Computed values

## Hf(OEt)4 adsorbed on dried amorphous SiO2, with strained, exposed Si and 1.4 free OH per nm², adsorbed as the whole molecule, 0.34 per square nanometre
HSE06-D3//r2SCAN+rVV10 results
remark: the same calculation in r2SCAN+rVV10 missed its lab check; one small patch, and a learned potential made the glass; counts from the monomer, though the vapour can be largely dimers; the surface is metastable, as it has a lower form; at best metastable, as a reacted form is lower in r2SCAN+rVV10
binding energy to the surface (negative if bound): -3.37 eV

## Hf (#194), 1/3[-12-10](10-10) slip, εzz = +3% (z ∥ plane normal), enthalpy at the corresponding fixed σzz
r²SCAN results
slip vector magnitude: 3.198 angstrom

## a-InGaZnO4 (low density, 5.24 g/cc), In atom (bonded to 6 O; 3.97 Å from the defect) at an O vacancy holding two H (charge 0; as two H on metals; the missing O was bonded to 2 In and 1 Ga; nearest metals Ga at 1.8 Å, In at 2.3 Å, In at 2.4 Å, Ga at 3.2 Å and Ga at 3.4 Å)
LAK on r2SCAN geometries results
remark: such values missed their lab check, which had only other elements; a learned potential made the glass
nuclear quadrupole interaction constant C_Q(¹¹⁵In): 159 MHz

## interstitial molecular N2 in amorphous gallium zinc oxide (Ga:Zn = 2:1), EF = E_CBM, with respect to N2(g), site bordering a void, geometry at charge 0: N2 molecule, both N atoms without metal bonds
HISS results
remark: a learned potential made the glass; not checked against measurements; without dispersion; one site in one model
E_form, charge state 0: 0.41 eV

## gas-phase abstraction TiCpCl3 + SiH3 → TiCpCl2 + SiH3Cl
PBE0-D3(BJ)//ωB97X-D3(BJ) results
remark: the same calculation in ωB97M-V missed its lab check on activation energies
enthalpy of activation at 298 K (doublet pathway, from separated reactants): -10.2 kJ/mol

## Al2O3 (11-20) surface (#167), corundum-type, slab thickness 16.6 Å, 1×1 cell, relaxed, cut across a 0.54 Å interlayer spacing, O termination on both faces, for O at a depth of 1.54 Å from the outermost atom
r²SCAN results
outward relaxation relative to the bulk-terminated position: 0.11 angstrom
in-plane shift Δr∥ from the bulk lattice site: 0.02 angstrom
q_Bader: -1.69 e
d_min(O-Al): 1.862 angstrom

## Ru(0001) (clean surface), C atom (in C12H13Ru; bonded to H and 2 C, and to 2 Ru of the surface; one of 2 alike) of reacted (benzene)(1,3-cyclohexadiene)ruthenium (split into C12H13Ru (on Ru) and H (on Ru)), coverage = 0.99/nm2
PBEsol ΔSCF on r2SCAN+rVV10 geometries results
remark: its lab check passed, but had no case like this; other products may be lower
C 1s core-level binding energy (CLBE, Fermi-level reference, aligned to one measured peak): 284.82 eV

## clean Ru(0001) compared with amorphous HfO2 with an OH density of 6.7 nm⁻², initial uptake of tetrakis(dimethylamido)hafnium after the inhibitor 1,2,4-triazole (100 Pa; a layer with a one-molecule gap in each cell wherever it stays), gas-phase precursor at a pressure of 10 Pa
transition-state theory on optB88-vdW//r2SCAN+rVV10 (no better than guessing on published processes) results
remark: r2SCAN+rVV10 missed its lab check on sticking probabilities; first steps on ideal surfaces, not a film's selectivity; one patch of a glass that a learned potential made; this approach missed its lab check on selectivity; uptake on Ru(0001) is rough
log10(R_Ru(0001)/R_HfO2) for uptake at 150 °C: 0.4

## gaseous Nb(O)Me, name: methyloxoniobium
ωB97M-V//ωB97X-D3(BJ) results
remark: not checked against measurements
vertical IP: 7.31 eV
adiabatic ionization potential: 7.23 eV

## one adsorbed Cl atom on an Cu(111) substrate
PBEsol results
remark: not checked against measurements
adatom binding energy relative to the free atom (negative = bound): -3.520 eV

## CsCl-type RhZn
r2SCAN with spin–orbit coupling results
remark: not checked against measurements
specific Sharvin conductance, (001) plane: 1.06 ×10¹⁵ S/m²
specific Sharvin conductance, (110) plane: 1.01 ×10¹⁵ S/m²
specific Sharvin conductance, (111) plane: 1.02 ×10¹⁵ S/m²
ballistic conductance per area, mean over all planes: 1.03 ×10¹⁵ S/m²

## gas-phase reaction TaO(NMe2)3 → TaO(NMe2)2 + NMe2
a collision-limit estimate on r2SCAN-D4//PBE0-D3(BJ) results
remark: not checked against measurements
log10 of an upper bound on the high-pressure rate constant in s⁻¹ at 200 °C: -19.2
log10 of an upper bound on the high-pressure rate constant in s⁻¹ at 300 °C: -12.4
log10 of an upper bound on the high-pressure rate constant in s⁻¹ at 400 °C: -7.6